First-principles data

[r²SCAN] ScBi3S6 in R-3: orientationally averaged effective hole mass (harmonic average) = 1.010 m_0